First-principles data

an unsupported (011) nanosheet comprising 3 cationic layers of orthorhombic Pbcn-HfO$_{2}$ (indexed on a 4.9 × 5.7 × 5.2 Å cell, bare) was studied in r2SCAN+rVV10 (remark: not checked against measurements; it may have no barrier to the lower form; only metastable), where its surface stress σ$_{s}$ parallel to the 4.90 Å side of the cell (+ tensile, − compressive) equals 0.10 N/m, its in-plane surface stress normal to the 4.90 Å lattice vector (positive = tensile) equals 0.05 N/m and its shear surface stress abs(f$_{12}$) (axis 1 along the 4.90 Å lattice vector) equals 0.39 N/m.